First-principles data

We ran DFT-r2SCAN on the (001) surface of Sr3W2O9 (space group C2/c) (ending in Sr over 3 O) and found that its isotropic part of the surface stress tensor (positive for tension) is -0.5 N/m.

When the (10-1) surface of C4H7N8NaO3 (space group P-1) (ending in 2 N over Na) is calculated with r2SCAN+rVV10, the isotropic part of the surface stress tensor (positive for tension) is 0.4 N/m.

When HoBi2O4Cl(102) surface (space group P4/mmm, no. 123) (terminated by O over O and Bi) is calculated with DFT-r2SCAN (remark: 4f levels left out), the isotropic part of the surface stress tensor (positive for tension) is 1.1 N/m.

We ran DFT-r2SCAN on AgCu2PS4(001) surface (space group I-42m, no. 121) (terminated by half a plane of Cu over 2 S) and found that its isotropic part of the surface stress tensor (positive for tension) is 0.0 N/m.

When Ho3CrB7(100) surface (space group Cmcm, no. 63) (terminated by Ho3CrB7 over Ho3CrB7) is calculated with DFT-r2SCAN, the isotropic part of the surface stress tensor (positive for tension) is 2.5 N/m.

We ran r2SCAN+rVV10 on Hg4TeSe3(010) surface (space group Pmn2_1, no. 31) (terminated by HgTe over HgSe) and found that its isotropic part of the surface stress tensor (positive for tension) is 0.5 N/m.

We ran DFT-r2SCAN on the (010) surface of MnTe2 (space group Pnnm) (ending in Te over Mn) and found that its isotropic part of the surface stress tensor (positive for tension) is 0.4 N/m.

When Th2Au(211) surface (space group I4/mcm, no. 140) (terminated by Au over Th) is calculated with DFT-r2SCAN, the isotropic part of the surface stress tensor (positive for tension) is 1.3 N/m.

We ran DFT-r2SCAN on NiAsO2(001) surface (space group P2/c, no. 13) (terminated by O over NiAs) and found that its isotropic part of the surface stress tensor (positive for tension) is 1.3 N/m.

We ran DFT-r2SCAN on Y3RhSi3(010) surface (space group C2/m, no. 12) (terminated by Y3RhSi3 over Y3RhSi3) and found that its isotropic part of the surface stress tensor (positive for tension) is 1.3 N/m.

We ran DFT-r2SCAN on Ti2VC2(001) surface (space group C2/m, no. 12) (terminated by V over TiC) and found that its isotropic part of the surface stress tensor (positive for tension) is 1.1 N/m.

We ran r2SCAN+rVV10 on SrPtSb(0001) surface (space group P-6m2, no. 187) (terminated by half a plane of Sr over PtSb) and found that its isotropic part of the surface stress tensor (positive for tension) is -0.1 N/m.

We ran DFT-r2SCAN on Ni4Ir3(101) surface (space group I4/mmm, no. 139) (terminated by half a plane of Ni over half a plane of Ir, half a plane of Ni, Ir, Ni and Ni) and found that its isotropic part of the surface stress tensor (positive for tension) is 1.8 N/m.

We ran DFT-r2SCAN on Ti4ZnGa3(111) surface (space group Fmmm, no. 69) (terminated by half a plane of Zn over Ti) and found that its isotropic part of the surface stress tensor (positive for tension) is 1.8 N/m.

We ran DFT-r2SCAN on the (011) surface of Ba10Cu5O17 (space group P-1) (ending in Ba5O5 over Cu5O7) and found that its isotropic part of the surface stress tensor (positive for tension) is 1.6 N/m.

We ran DFT-r2SCAN on Ru4Si3(100) surface (space group Pnma, no. 62) (terminated by Ru (out of Ru2Si2) over RuSi (out of Ru3Si), 2 Ru (out of Ru3Si), Si, RuSi2 (out of Ru2Si2) and Si) and found that its isotropic part of the surface stress tensor (positive for tension) is 1.4 N/m.

We ran DFT-r2SCAN on TaW(100) surface (space group C2/m, no. 12) (terminated by TaW over TaW) and found that its isotropic part of the surface stress tensor (positive for tension) is 2.3 N/m.

We ran DFT-r2SCAN on MgZn3Se4(102) surface (space group I-42m, no. 121) (terminated by MgZn3Se4 over MgZn3Se4) and found that its isotropic part of the surface stress tensor (positive for tension) is 0.3 N/m.

When Eu3Al2As4(10-1) surface (space group C2/c, no. 15) (terminated by Al over EuAs) is calculated with r2SCAN+rVV10, the isotropic part of the surface stress tensor (positive for tension) is 0.2 N/m.

We ran DFT-r2SCAN on HoAgPb(10-10) surface (space group P6_3mc, no. 186) (terminated by half a plane of Ho over AgPb) and found that its isotropic part of the surface stress tensor (positive for tension) is -0.6 N/m.

We ran r2SCAN+rVV10 on Nb2PdSe6(10-1) surface (space group C2/m, no. 12) (terminated by Se over Se and Nb) and found that its isotropic part of the surface stress tensor (positive for tension) is 0.8 N/m.

When SrHg3(10-10) surface (space group P6_3/mmc, no. 194) (terminated by 2 Hg over Hg) is calculated with DFT-r2SCAN, the isotropic part of the surface stress tensor (positive for tension) is 0.5 N/m.

When C14H14CuN4O8(100) surface (space group P-1, no. 2) (terminated by H (out of OH) over half a plane of H, half a plane of C, C, half a plane of H, half a plane of H, N, N, half a plane of C, C, C, half a plane of H, H, O (out of OH) and CO) is calculated with r2SCAN+rVV10, the isotropic part of the surface stress tensor (positive for tension) is 0.0 N/m.

When LaMg3(111) surface (space group Fm-3m, no. 225) (terminated by half a plane of Mg over Mg and La) is calculated with DFT-r2SCAN, the isotropic part of the surface stress tensor (positive for tension) is 0.2 N/m.